monoclinic F3 Kr1 in P2$_{1}$/c
functional: evGW@r2SCAN
calculated smallest direct gap: 8.155 eV